At the DFT-PBEsol level, the (110) monoclinic AgAu8Pd2 surface in C2/m (t_film = 7.8 Å) shows a DOS near E_F (about ±0.2 eV) of 0.313 states/eV per atom.
According to DFT-r2SCAN, a neutral Sn vacancy in YAl4Sn in F-43m (48-atom cell) has a DOS near E_F (about ±0.4 eV) of 0.564 states/eV per atom.
At the HISS level, a neutral Si vacancy (site 4 of 6) in Si8C7Ge in Pmm2 (32-atom cell) shows a DOS near E_F (about ±0.4 eV) of 0.086 states/eV per atom.
At the DFT-r2SCAN level, Mn substituting for Mo (next to 12 Al) in Mo2NiAl5 in P4/mmm (1 in 8) (remark: doubtful: the cells may be in different spin or electronic states, so their differences needn't come from the stated change) shows a DOS near E_F (about ±0.4 eV) of 0.553 states/eV per atom and a total spin moment m_s of the cell of 4.673 μB.